HSE06 on r²SCAN+rVV10 geometries run on Ruddlesden-Popper phase Sr₂HfO₄, (001)-oriented film under 0% biaxial strain, space group P42/ncm (remark: not checked against measurements) finished: calculated band gap = 5.43 eV
HSE06 on r²SCAN+rVV10 geometries run on a 4-layer stack of H-MoTe2 in AbA BcB AbA BaB stacking, sites lettered from the bottom, anions in capitals (remark: not checked against measurements) finished: calculated band gap = 1.34 eV
DFT (LDA) run on an antiparallel bilayer of BN in Ab Cb stacking, sites lettered from the bottom, anions in capitals (remark: not checked against measurements) finished: calculated band gap = 3.97 eV
HSE06 on r²SCAN+rVV10 geometries run on tetragonal (P42/nmc) ZrO2 with Ge on 6.25% of the cation sites, clamped to the polar phase's (111) plane at +1% biaxial strain, in its own lowest orientation, one quasi-random Zr30Ge2O64 cell (remark: not checked against measurements) finished: calculated band gap (counting any defect levels) = 5.81 eV
HSE06 on r²SCAN+rVV10 geometries run on the 180° domain wall on (010) in polar orthorhombic (Pca21) HfO2, with the tetragonal pattern kept and the polar layers in register, strained across the polar axis by -1.5% along a and 0% along b (remark: not checked against measurements) finished: calculated band gap (of a single domain, on the supercell's k-mesh) = 6.12 eV, calculated band gap (with the walls, on the supercell's k-mesh) = 6.01 eV, valence band edge relative to a single domain's = 0.13 eV, conduction band edge relative to a single domain's = 0.02 eV
DFT-r2SCAN run on B-Lu co-doped wurtzite AlN with 16.7% B and 16.7% Lu on the cation sites, unstressed, disorder represented by a single Al₃₂B₈Lu₈N₄₈ quasirandom cell (remark: the same calculation in HSE06 missed its lab check) finished: calculated band gap (counting any defect levels) = 3.25 eV
DFT-PBEsol run on polar o-ZrO₂ with 6.25% of the cations replaced by Ti, Zr₃₀Ti₂O₆₄ SQS supercell, one configuration, matched to the polar phase's (001) plane at -2% biaxial strain, own lowest-energy orientation (remark: not checked against measurements) finished: calculated band gap (counting any defect levels) = 3.04 eV
HSE06 on r²SCAN+rVV10 geometries run on 5-layer stack of MoS2 in AbA BcB CaC AcA CaC stacking, site order: bottom to top, uppercase = anion (remark: not checked against measurements) finished: calculated band gap = 1.46 eV
r²SCAN+rVV10 run on La–Ce co-doped polar o-phase ZrO₂ (Pca2_1) with La on 12.5% and Ce on 6.25% of cation sites, compensated by vacancies on 3.12% of O sites, unstressed, disorder represented by a single Zr₂₆La₄Ce₂O₆₂ quasirandom cell (remark: not checked against measurements; the polar phase is strongly distorted) finished: calculated band gap (counting any defect levels) = 2.01 eV
rev-vdW-DF2 with spin-orbit coupling run on a bilayer of α-In2Se3-type Ga2S3 (fourfold side down) on α-In2Se3-type Ga2S3 (fourfold side up) in AcBbA BaAcB stacking, sites lettered from the bottom, anions in capitals (remark: not checked against measurements) finished: calculated band gap = 1.51 eV
DFT (LDA) run on monoclinic P21/c ZrO₂, in-plane lattice fixed to the polar phase's (011) plane at -2% biaxial strain, most stable orientation of this phase (remark: not checked against measurements) finished: calculated band gap = 3.88 eV
DFT (LDA) run on layered hexagonal (held flat) Al0.67Sc0.33N with Ga on 16.7% of the cation sites, clamped to the wurtzite phase's (0001) plane at +2% biaxial strain, one quasi-random Al24Sc16Ga8N48 cell (remark: the same calculation in HSE06 missed its lab check) finished: calculated band gap (counting any defect levels) = 1.46 eV
HSE06 on r²SCAN+rVV10 geometries run on anatase TiO2 with 1 Mg for Ti and 2 Ta for Ti in 16 formula units, lowest arrangement found, stress-free, space group P-4m2 (remark: not checked against measurements) finished: calculated band gap = 3.74 eV
RPBE on r²SCAN+rVV10 geometries run on non-centrosymmetric Pca2_1 polymorph of bulk Hf₀.₅Zr₀.₅O₂, ordered alloy, at +2% biaxial strain in its (001) plane (remark: not checked against measurements) finished: calculated band gap = 4.11 eV
r²SCAN+rVV10 run on non-polar orthorhombic (Pbcn) HfO2 with In on 12.5% of the cation sites and Ta on 12.5% of the cation sites, stress-free, one quasi-random Hf24In4Ta4O64 cell (remark: not checked against measurements) finished: calculated band gap (counting any defect levels) = 4.47 eV
DFT (LDA) run on anatase TiO2 with 1 Sc for Ti and 1 F for O in 8 formula units, lowest arrangement found, stress-free, space group Cmm2 (remark: not checked against measurements) finished: calculated band gap = 2.11 eV
HSE06 on r²SCAN+rVV10 geometries run on monolayer ZrS₂ on monolayer GaSe (parallel, AbbA CaB stacking), anion positions in capital letters, lowest plane first, strained to remove the lattice mismatch (remark: not checked against measurements) finished: calculated band gap = 1.23 eV
HSE06 on r²SCAN+rVV10 geometries run on rutile TiO2 with 1 Nd for Ti and 1 interstitial H in 8 formula units, lowest arrangement found, stress-free, space group P1 (remark: not checked against measurements; the rutile cell is partly reconstructed; 4f levels left out) finished: calculated band gap = 3.98 eV
r²SCAN+rVV10 run on Y–Ge co-doped polar o-phase Hf₀.₅Zr₀.₅O₂ (Pca2_1) with Y on 12.5% and Ge on 6.25% of cation sites, compensated by vacancies on 3.12% of O sites, unstressed, disorder represented by a single Hf₁₃Zr₁₃Y₄Ge₂O₆₂ quasirandom cell (remark: not checked against measurements) finished: calculated band gap (counting any defect levels) = 4.23 eV
HSE06 on r²SCAN+rVV10 geometries run on Ti-site co-substituted α-PbO₂-type TiO₂ (4 Al + 4 Sb, 8-f.u. cell), lowest-energy configuration in the search, zero-stress geometry, symmetry P2/c (remark: not checked against measurements; the α-PbO2-type cell's phonons weren't tested) finished: calculated band gap = 4.20 eV
HSE06 on r²SCAN+rVV10 geometries run on polar o-Hf₀.₅Zr₀.₅O₂ with 6.25% of the cations replaced by Gd and 1.56% of the O sites left vacant as compensation, film orientation (111), +2% biaxial strain, single quasi-random Hf₁₅Zr₁₅Gd₂O₆₃ supercell, lowest unconstrained path located for switching 32 formula units (remark: 4f levels left out) finished: calculated band gap (at the transition state) = 5.25 eV
HSE06 on r²SCAN+rVV10 geometries run on Ge-doped orthorhombic Pbcn Hf₀.₅Zr₀.₅O₂ with 3.12% of cation sites doped, unstressed, disorder represented by a single Zr₁₆Hf₁₅GeO₆₄ quasirandom cell (remark: not checked against measurements) finished: calculated band gap (counting any defect levels) = 5.80 eV
r²SCAN+rVV10 run on perovskite CaZrO3, (001) film at 0% biaxial strain, space group Pnma (remark: not checked against measurements) finished: calculated band gap = 4.58 eV
HSE06 on r²SCAN+rVV10 geometries run on van der Waals heterostructure of monolayer SnS₂ on polar monolayer Ga₂S₃ (α-In₂Se₃ structure), 1×1 SnS₂ overlayer on the sixfold side of a 1×1 polar layer strained to match it, polarization directed away from the overlayer (remark: not checked against measurements) finished: calculated band gap = 2.41 eV
DD-PBE0 on r²SCAN+rVV10 geometries run on Be-alloyed rock-salt MgO containing 1 Be in place of Mg per 16 formula units, unstressed R3m structure (remark: not checked against measurements) finished: calculated band gap = 7.93 eV
DFT-HSE06 run on Mg-Sn co-doped wurtzite AlN with 4.17% Mg and 4.17% Sn on the cation sites, unstressed, disorder represented by a single Al₄₄Mg₂Sn₂N₄₈ quasirandom cell (remark: this method missed its lab check) finished: calculated band gap (counting any defect levels) = 4.73 eV
HSE06 on r²SCAN+rVV10 geometries run on rutile TiO₂ codoped with 1 Al_Ti and 1 Ta_Ti per 8 f.u., (110) film commensurately strained to a IrO₂ substrate, minimum-energy configuration among those examined, Cm symmetry (remark: not checked against measurements; for one orientation of the dopants) finished: calculated band gap = 3.63 eV
HSE06 on r²SCAN+rVV10 geometries run on polar o-ZrO₂ with 3.12% of the cations replaced by Ba and 1.56% of the O sites left vacant as compensation, (111) epitaxial film, -1% biaxial strain, alloy modeled by one Zr₃₁BaO₆₃ SQS (remark: not checked against measurements) finished: calculated band gap (counting any defect levels) = 5.28 eV
DFT-PBEsol run on antipolar orthorhombic (Pbca) HfO₂ doped with 3.12 cat.% Te, unstressed, disorder represented by a single Hf₃₁TeO₆₄ quasirandom cell (remark: not checked against measurements) finished: calculated band gap (counting any defect levels) = 3.35 eV
HSE06 on r²SCAN+rVV10 geometries run on layered hexagonal (held flat) Al0.75Sc0.25N with Ga on 33.3% of the cation sites, stress-free, one quasi-random Al20Ga16Sc12N48 cell (remark: this method missed its lab check) finished: calculated band gap (counting any defect levels) = 3.27 eV
HSE06 on r²SCAN+rVV10 geometries run on vacancy-compensated Be-doped zinc-blende Al₀.₆₇Sc₀.₃₃N (12.5% of cation sites substituted, 4.17% of N sites vacant), unstressed, disorder represented by a single Al₂₆Sc₁₆Be₆N₄₆ quasirandom cell (remark: this method missed its lab check) finished: calculated band gap (counting any defect levels) = 2.73 eV
DFT-r2SCAN run on polar o-phase (Pca21) HfO₂ containing uncompensated O vacancies at a site concentration of 1.56%, relaxed lattice, Hf₃₂O₆₃ simulation cell (remark: not checked against measurements) finished: calculated band gap (counting any defect levels) = 2.08 eV